DFT results

Task: estimate the r²SCAN+rVV10 result for Mn$_{2}$(CN$_{2}$)N in P-4m2.
Answer: calculated density 3.68 g/cm^3, decomposition energy (negative if stable) 137 meV per atom, E$_{coh}$ 5.15 eV/atom and density of states at the Fermi level 0.21 per eV per atom

Task: estimate the r²SCAN+rVV10 result for Cu$_{3}$Ga$_{2}$Sb$_{3}$ in P3.
Answer: E$_{f}$ -0.09 eV/atom

Q: What does HSE06 give for BeTi$_{2}$O$_{5}$ in Cmcm?
A: The Young's modulus E from the HSE06 hybrid functional is 143 GPa, the shear modulus (HSE06) is 54 GPa, the HSE06 bulk modulus is 146 GPa and the highest single-crystal Young's modulus over all directions (Y$_{max}$) is 330 GPa.

Q: What does r²SCAN give for YCoHfN$_{3}$ in R3m?
A: The highest magnetic moment on any atom is 2.13 μ_B, the saturation magnetization is 0.00 T and the E(lowest non-FM order) − E(FM) is -70 meV per magnetic atom.

Q: What does r²SCAN give for the Co$_{4}$Rh (231) surface in I4/m?
A: The specific surface energy is 2.41 J m⁻².

Task: estimate the r²SCAN+rVV10 result for Mn$_{12}$As$_{3}$PTe$_{6}$ in Cm.
Answer: calculated band gap E$_{g}$ 0.98 eV

Task: estimate the r²SCAN result for La15Ge9O in P63mc.
Answer: calculated density 6.27 g/cm^3, decomposition energy (negative if stable) 33 meV per atom, E$_{coh}$ 4.90 eV/atom and density of states at the Fermi level 0.58 per eV per atom

Q: What does r²SCAN with spin-orbit coupling, self-consistent give for CuCoCr$_{3}$Te$_{6}$ in P312?
A: The self-consistent r2SCAN magnetocrystalline anisotropy constant K is 1.94 MJ/m³ and the self-consistent r2SCAN magnetic anisotropy energy per magnetic atom is 0.762 meV.

Task: estimate the r²SCAN+rVV10 result for the LiGeTe$_{2}$ (10-17) surface in R-3m.
Answer: workfunction 5.11 eV

Q: What does r²SCAN+DMFT at 600 K with a fixed double counting give for trimanganese carbide in P6$_{3}$22 (double counting: fixed, bands: r2scan, kelvin: 600)?
A: The magnetic-ion contribution to the states at the poorer edge of the DMFT gap (0 if there is no gap or a wide band sets it) is 0.00 %.

Task: estimate the r²SCAN+rVV10 result for MoPt3P5 in P-3.
Answer: total magnetic moment per atom 0.06 μ_B/atom

Q: What does r²SCAN+rVV10 give for ScSb$_{3}$Te$_{6}$ in Pm?
A: The E$_{f}$ is -0.45 eV/atom.